First-principles data

We ran r2SCAN on the (001) surface of Eu2W3O12 (space group C2/c) (ending in O over WO) and found that its energy separation of unfilled surface states below the conduction-band bottom is 0.13 eV and its direction-averaged surface stress (tensile positive) is 1.3 N/m. We ran r2SCAN on a MgCdO2(10-17) slab (space group R-3m) (a half-occupied layer of Cd termination above O) and found that its energy separation of unfilled surface states below the conduction-band bottom is 0.65 eV and its direction-averaged surface stress (tensile positive) is 1.5 N/m. We ran r2SCAN+rVV10 on a cotunnite-type PbBr2(0 0 1) slab (Br termination above Pb) and found that its energy separation of unfilled surface states below the conduction-band bottom is 0.26 eV and its direction-averaged surface stress (tensile positive) is 0.2 N/m. We ran r2SCAN on a MgTi2O2(PO4)2(0 0 1) slab (space group P2_1/c) (Ti termination above 2 O) and found that its energy separation of unfilled surface states below the conduction-band bottom is 0.45 eV and its direction-averaged surface stress (tensile positive) is 0.2 N/m. When a MnGe(BO3)2(0001) slab (space group R-3) (a half-occupied layer of Mn termination above BO3) is calculated with r2SCAN+U, the energy separation of unfilled surface states below the conduction-band bottom is 1.52 eV and the direction-averaged surface stress (tensile positive) is -2.9 N/m. When a SnB2O3F2(10-10) slab (space group P31m) (a half-occupied layer of SnO termination above BF) is calculated with r2SCAN, the energy separation of unfilled surface states below the conduction-band bottom is 0.38 eV and the direction-averaged surface stress (tensile positive) is 0.8 N/m. When an alpha-quartz SiO2(01-11) slab (O termination above Si) is calculated with r2SCAN, the energy separation of unfilled surface states below the conduction-band bottom is 0.37 eV and the direction-averaged surface stress (tensile positive) is 1.3 N/m. We ran r2SCAN+rVV10 on a CsBi2Br7(0 0 1) slab (space group P-1) (Br termination above Br and Bi) and found that its energy separation of unfilled surface states below the conduction-band bottom is 0.10 eV and its direction-averaged surface stress (tensile positive) is 0.1 N/m. We ran r2SCAN+rVV10 on the (110) surface of Ca2SbF (space group Cmce) (ending in F over Ca) and found that its energy separation of unfilled surface states below the conduction-band bottom is 0.44 eV and its direction-averaged surface stress (tensile positive) is 0.1 N/m. When the (10-1) surface of Ca2Sb2S5 (space group P21/c) (ending in Ca over S) is calculated with r2SCAN+rVV10, the energy separation of unfilled surface states below the conduction-band bottom is 0.14 eV and the direction-averaged surface stress (tensile positive) is 0.4 N/m. We ran r2SCAN+rVV10 on a C8H12MnN10O2(0 1 0) slab (space group Cc) (H termination above H, 2 H, C2N (out of C2ON3), N, H, C, CN, H, ON2 (out of C2ON3) and H) and found that its energy separation of unfilled surface states below the conduction-band bottom is 0.12 eV and its direction-averaged surface stress (tensile positive) is 0.2 N/m. When an orthorhombic CdP2(1 1 0) slab (Cd termination above CdP2) is calculated with r2SCAN, the energy separation of unfilled surface states below the conduction-band bottom is 0.11 eV and the direction-averaged surface stress (tensile positive) is 0.1 N/m. We ran r2SCAN on the (110) surface of chalcopyrite InGaP2 (space group I-42d) (ending in P over InGa) and found that its energy separation of unfilled surface states below the conduction-band bottom is 0.10 eV and its direction-averaged surface stress (tensile positive) is 0.5 N/m. When the (110) surface of CuAlTe2 (space group I-42d) (ending in CuAlTe2 over CuAlTe2) is calculated with r2SCAN+rVV10, the energy separation of unfilled surface states below the conduction-band bottom is 0.63 eV and the direction-averaged surface stress (tensile positive) is 0.5 N/m. When the (100) surface of Bi3PS3 (space group P21/m) (ending in S over Bi) is calculated with r2SCAN+rVV10, the energy separation of unfilled surface states below the conduction-band bottom is 0.17 eV and the direction-averaged surface stress (tensile positive) is 0.6 N/m. We ran r2SCAN on a Ba5Ti2N6(0 0 1) slab (space group P-1) (Ba termination above Ba and BaN) (remark: The ionisation energy lies outside the usual range, so it may be wrong) and found that its energy separation of unfilled surface states below the conduction-band bottom is 1.39 eV and its direction-averaged surface stress (tensile positive) is 1.8 N/m.